Calculations on Sc3AlO (Pmmm) with HSE03 yield a theoretical E_gap of 0.00 eV.
With HISS, we obtain for the (010) surface of CsHO (Pnma) (8.6 Å film) a theoretical E_gap of 4.17 eV.
With r2SCAN+D3(BJ), we obtain for a (001) slab of orthorhombic tin(IV) oxide (Pnma, No. 62) (5.6 Å thick) a theoretical E_gap of 2.01 eV. Measurements on bulk SnO2 (tetragonal) find a band gap of 3.6 eV (bulk value).
Calculations on rhombohedral CsRbInBiI6 (R3, No. 146) with r2SCAN0 yield a theoretical E_gap of 2.09 eV.